crystal & system & method & remark & result \\
\hline
perovskite SrZrO3 with 1 Y for Zr and 1 F for O in 8 formula units & lowest arrangement found, stress-free, space group P1, pseudocubic axes a ≤ b ≤ c, single domain at 0 K and fixed strain & DFT-PBEsol & not checked against measurements; the cell is polar, so this may be a frozen ferroelectric's response & a-axis relative permittivity between −1 and +1 MV/cm 39.5; dielectric polarisation induced along a by a 1 MV cm⁻¹ field in the lower-permittivity sense 3.40 μC cm⁻²; energy stored per unit volume at 1 MV/cm along a, in the less easily polarised sense 1.69 J/cm³; induced polarization along the a axis at 1 MV/cm for the softer field polarity 3.41 μC cm⁻²; capacitive energy density at an a-axis electric field of 1 MV/cm with the softer polarity 1.70 J/cm³ \\
Zn/F co-substituted rutile TiO2 (1 Ti-site Zn and 2 O-site F per 16 f.u.) & most stable ordering found, relaxed to zero stress, space group C2/m, a ≤ b in the undistorted rutile cell, single domain at 0 K, clamped lattice & DFT (LDA) & the same calculation in r2SCAN+rVV10 missed its lab check; functionals disagree on whether it's polar; undoped rutile TiO2 comes out much too soft & effective dielectric constant along the c axis over a ±1 MV/cm field range 205; c-axis induced polarization at E = 1 MV/cm 18.10 μC cm⁻²; stored energy density at 1 MV/cm along the c axis 7.68 J/cm³ \\